[PBEsol] RuCoAl [Cmcm, no. 63], +0.8% (001) biaxial strain: D(E) averaged from about 0.2 eV below to about 0.2 eV above E_F = 0.907 states/eV per atom, spin polarization near the Fermi level = -17.30 %, largest local spin magnetic moment μ_spin = 1.579 Bohr magnetons, strain-induced change in total energy = 1.965 meV atom⁻¹, mean in-plane stress σ_∥ (positive = tensile) = 3.137 GPa
[AM05] ordered In₀.₅Ga₀.₅Bi [P3m1, no. 156] (remark: doubtful: it includes the strain energy of another functional's geometry): enthalpy of formation = 0.05 eV atom⁻¹
[r²SCAN] RuAsTe [P2₁/c, no. 14]: average volume per atom = 19.9 Å³/atom
[PBEsol] Ag2HgGeTe4 [I-42m]: average volume per atom = 31.3 Å³/atom
[PBEsol] Cd2MgHg2ZnS6 [Cm], -2% biaxial strain in the (001) plane: frequency of the lowest Γ-point optical mode (negative values denote imaginary frequencies) = 21.66 1/cm
[rSCAN] cubic Sr₂Si, +1.6% biaxial (001) strain at constant perpendicular cell length: calculated VBM–CBM gap = 0.47 eV
[PBEsol] HfPt2In [P4/mmm]: density ρ = 15.79 g/cm3, average nearest-neighbor distance ⟨d_NN⟩ = 2.823 Å, lattice parameter a = 3.352 Å, cell length c = 6.398 Å, mean bond length between the Hf site and its 10 nearest neighbours = 2.868 Å
[HSE06] ZrW₂S₅Se [Cm, no. 8]: calculated VBM–CBM gap = 0.00 eV
[r²SCAN] CdZn₂STe₂ [I-4m2, no. 119], ε_[001] = -3%, uniaxial: average volume per atom = 27.1 Å³/atom
[PET-MAD-S 1.6+D3(BJ) (machine-learned potential)] Li₂TiN₂ [P-3m1, no. 164], ε = +2.4% along [1-100], all other strain components zero: strain-induced change in total energy = 5.431 meV atom⁻¹, uniaxial stress (+ tensile, − compressive) = 8.382 GPa
[PBEsol] BeZn₃Se₂Te₂ [Pmm2, no. 25], at 3 gigapascals (remark: without LO-TO splitting): top zone-centre optical mode = 498 1/cm
[r²SCAN] LaPtSi₃ [I4mm, no. 107], at the lattice parameters of LaPtGe₃: D(E) averaged from about 0.2 eV below to about 0.2 eV above E_F = 0.276 states/eV per atom
[LDA] TiSnS₂Se₂ [C2, no. 5]: average volume per atom = 25.2 Å³/atom
[HSE06] BaAg2SnS2Se2 [C2] (remark: without LO-TO splitting): top zone-centre optical mode = 346 1/cm
[rVV10] 1T-SiTe2 [P-3m1], -1% uniaxial strain along [11-20]: D(E) averaged from about 0.2 eV below to about 0.2 eV above E_F = 0.521 states/eV per atom, average Fermi velocity = 5.051 10⁵ m/s, strain-induced change in total energy = 0.337 meV atom⁻¹, uniaxial stress (+ tensile, − compressive) = -0.457 GPa
[HSE06] MgScIrPb [F-43m, no. 216], at the lattice parameters of MgScIrSn: calculated VBM–CBM gap = 0.65 eV
[PBEsol] SrAg₂PbCl₆ [R-3, no. 148], ε_[1-100] = +0.75%, uniaxial (remark: without LO-TO splitting): top zone-centre optical mode = 226 1/cm
[r²SCAN] TiAuIn₂ [P4/mmm, no. 123]: e-ph resistivity at room temperature (I ∥ ab) = 26.53 micro-ohm cm, phonon contribution to the c-axis resistivity at room temperature = 19.05 micro-ohm cm, electron-phonon coupling constant λ = 0.319, mean free path of electrons at room temperature = 7.558 nm
[MACE-MPA-0 (machine-learned potential)] RhGeO₄ [Cmmm, no. 65], ε_[010] = +2%, uniaxial: strain-induced change in total energy = 4.199 meV atom⁻¹, uniaxial stress (+ tensile, − compressive) = 6.361 GPa
[r²SCAN] ordered Cd₀.₂₅Hg₀.₇₅SnS [Cm, no. 8] (remark: doubtful: it includes the strain energy of another functional's geometry): enthalpy of formation = -0.23 eV atom⁻¹
[PBEsol] ordered Rb₀.₅Li₀.₅CuBr₂ [I222, no. 23]: harmonic mean of the directional hole effective masses = 1.180 m0, Hill-averaged shear modulus G_H = 5.03 GPa, aggregate Young's modulus Y (VRH) = 13.12 GPa, Poisson's ratio (Voigt–Reuss–Hill average) = 0.305, longitudinal acoustic velocity (polycrystalline average) = 2.136 km s⁻¹
[LDA] HgInI [F-43m]: average volume per atom = 35.0 Å³/atom
[PBEsol] K2CdSnS4 [C2], +1.6% uniaxial strain along [010]: calculated minimum direct band gap = 1.904 eV
[PBEsol] ZrNbAs [P4/nmm]: D(E) averaged from about 0.2 eV below to about 0.2 eV above E_F = 0.599 states/eV per atom, direction-averaged Drude plasma frequency = 4.225 eV, in-plane Drude plasma frequency = 4.617 eV, Drude plasma energy ħω_p along the c axis = 3.303 eV, orientation-averaged ρλ product = 13.55 10⁻¹⁶ Ω m², ρλ figure of merit for basal-plane transport = 12.10 10⁻¹⁶ Ω m²
[PBEsol] MnAlO₃ [R-3, no. 148] (remark: not the ground state): calculated VBM–CBM gap = 0.00 eV
[MACE-MPA-0 (machine-learned potential)] PdSe₂F [C222₁, no. 20], ε_[100] = +2%, uniaxial: frequency of the lowest Γ-point optical mode (negative values denote imaginary frequencies) = 40.73 1/cm
[PBEsol] Ti₂WNi [Fm-3m, no. 225], ε_[001] = +1%, uniaxial: frequency of the lowest Γ-point optical mode (negative values denote imaginary frequencies) = 185.2 1/cm
[LDA] ordered Mg₀.₇₅Cd₀.₂₅O [P-6m2, no. 187]: average volume per atom = 11.9 Å³/atom
[PET-OMAD-S (machine-learned potential)] MgZn2SSe2 [I-4m2], +3% biaxial strain in the (100) plane: average volume per atom = 23.3 Å³/atom
[PBEsol] ordered Cd₀.₇₅Hg₀.₂₅SbP [R3m, no. 160]: K_0 = 48 GPa
[PET-MAD-S 1.6 (machine-learned potential)] GaAl₂As₃ [P3m1, no. 156], +2% biaxial (10-10) strain at constant perpendicular cell length: strain-induced change in total energy = 9.167 meV atom⁻¹, mean in-plane stress σ_∥ (positive = tensile) = 3.050 GPa
[LDA (VWN)] BaHfBi₂ [R-3m, no. 166], +2% (0001) biaxial strain: calculated VBM–CBM gap = 0.00 eV